{"formula": "amorphous In-Ga-Zn oxide (In:Ga:Zn = 1:3:6)", "case": "O atom (bonded to 2 Ga and 1 Zn at 1.85 to 1.90 Å), defect-free, quenched sample 4", "xc": "r2SCAN with semicore states", "remark": "such values missed their lab check; a learned potential made the glass", "quadrupole coupling C_Q of ¹⁷O [MHz]": 4.66}
{"formula": "neutral Kr atom interacting with a neutral Tl atom in vacuum", "case": "for the lowest-energy unrestricted determinant found", "xc": "scalar-relativistic r2SCAN", "expectation value of S² (2.4 Å apart)": 0.75, "expectation value of S² (2.6 Å apart)": 0.75, "expectation value of S² (2.8 Å apart)": 0.75, "expectation value of S² (3 Å apart)": 0.75, "expectation value of S² (3.25 Å apart)": 0.75, "expectation value of S² (3.5 Å apart)": 0.75}
{"formula": "Rh(acac)(cod) adsorbed on Rh(111) precovered with 3.8 NH per nm²", "case": "1.57 nm² cell, acac: acetylacetonate, cod: 1,5-cyclooctadiene", "xc": "r2SCAN+rVV10//rev-vdW-DF2", "remark": "the same calculation in rev-vdW-DF2 missed its lab check on clean surfaces; the slab's lower magnetic state isn't used", "adsorption energy (negative if bound) [eV]": -2.59, "change in adsorption energy from the clean surface (positive if weaker) [eV]": 0.78}
{"formula": "amorphous SiO2 surface with an OH density of 4.1 nm⁻²", "case": "MoCl5 adsorbed on a full inhibitor layer of methanesulfonic acid (bound by MeSO3H + OH* → CH3SO3* + H2O; 3.4 per nm²), less one molecule per cell,, 1.45 nm² supercell", "xc": "rev-vdW-DF2//r2SCAN+rVV10", "remark": "not checked against measurements; one patch of a glass that a learned potential made; the slab has a lower form", "molecular adsorption energy (negative if bound) [eV]": -0.80}
{"formula": "amorphous InGaZnO4", "case": "O atom (bonded to 4 In; 3.07 Å from the defect) at an O vacancy (charge 0; the missing O was bonded to 1 In, 1 Ga and 2 Zn; nearest metals In at 1.7 Å, Ga at 1.7 Å, Zn at 2.4 Å, Zn at 2.8 Å and In at 3.6 Å)", "xc": "HSE06 on r2SCAN geometries", "remark": "such values missed their lab check; a learned potential made the glass", "quadrupole coupling C_Q of ¹⁷O [MHz]": -2.30}
{"formula": "the aqueous oxidation of the Ge-H bond of Ge(OH)3-H by peracetic acid", "case": "3 further explicit waters, etchant at 1 mol/L, multistep oxidation", "xc": "ωB97M-V/SMD//B3LYP-D4", "remark": "this method missed its lab check; B3LYP-D4 and ωB97M-V disagree, so the saddle may be misplaced; probably too high, as this functional overestimates saddles with a long O-O bond; ωB97M-V's barriers for Ge and SiGe are far above those from measured etch rates", "gas-phase electronic part of the Gibbs energy barrier at 25 °C [kJ/mol]": 64.6, "continuum solvation part of the Gibbs energy barrier at 25 °C [kJ/mol]": 11.0, "zero-point part of the Gibbs energy barrier at 25 °C [kJ/mol]": 3.7, "thermal enthalpy part of the Gibbs energy barrier at 25 °C [kJ/mol]": -4.1, "entropic (-TΔS) part of the Gibbs energy barrier at 25 °C [kJ/mol]": 60.2}
{"formula": "gadolinium-doped wurtzite GaN (25% of cation sites)", "case": "0 GPa, one Ga36Gd12N48 quasirandom supercell, spatially uniform +P to −P switching through P6_3/mmc", "xc": "r2SCAN+rVV10", "spontaneous polarization (half the charge switched along c) [μC/cm²]": 113.8, "mean travel of the anions relative to the cations [Å]": 1.221, "effective charge of an anion over its travel [e]": -2.99}
{"formula": "titanium disilicide (TiSi2)", "sg": "Fddd", "case": "Sb atom occupying a Ti lattice site, a < b < c", "xc": "r2SCAN", "relaxation volume (192-site supercell) [Å³]": 13.8, "distance from the defect atom to the nearest Si atom [Å]": 2.74, "Bader charge of the Sb defect atom [e]": -0.05}
{"formula": "gaseous In(C5Me5)Me", "case": "name: methyl(pentamethylcyclopentadienyl)indium", "xc": "ωB97M-V without VV10//ωB97X-D3(BJ)", "remark": "not checked against measurements", "mean static electronic polarizability [Å³]": 27.1}
{"formula": "In-Ga-Zn oxide (amorphous, 2:1:2 metal atomic ratio)", "case": "O atom (bonded to 2 In and 2 Zn; 3.67 Å from the defect) (the lower in coupling of 2 such) at interstitial H (charge -1; as H on metal; nearest metals Zn at 1.6 Å, In at 2.0 Å, Zn at 2.8 Å, Zn at 3.5 Å and Zn at 3.6 Å)", "xc": "HSE06 on r2SCAN geometries", "remark": "such values missed their lab check; a learned potential made the glass; usually not the lowest form at this charge; the sign means little, as η is near 1", "quadrupole coupling C_Q of ¹⁷O [MHz]": 2.77}
{"formula": "initially bare MgO(100), after replacing 5.7 O per nm² by 2 Br each", "case": "1.41 nm² cell", "xc": "RPBE//r2SCAN+rVV10", "remark": "a rebuilt layer, which a real surface needn't reach", "shift of the vacuum level from the unmodified surface (against the potential deep in the slab) [eV]": 1.99}
{"formula": "tetragonal ZrO2:Ge (P42/nmc, Ge at 6.25% of cations)", "case": "epitaxially strained to the (111) plane of the polar phase at -1% biaxial strain, in its own lowest-energy orientation, single Zr30Ge2O64 SQS", "xc": "HSE06 on r2SCAN+rVV10 geometries", "remark": "not checked against measurements", "theoretical band gap (counting any defect levels) [eV]": 5.8}